Computed values

HISS gives an O-vacancy–2H complex near the interface of an amorphous HfO2 overlayer on monolayer WS2 (1.1 Å from interface 1 on the amorphous HfO2 side) (remark: one site in one model; one charge is only metastable; the same calculation in HSE06 missed its lab check) a transition level above valence band of monolayer WS2 (+2/+1) of 4.00 eV and a transition level above valence band of monolayer WS2 (+2/0) of 2.65 eV.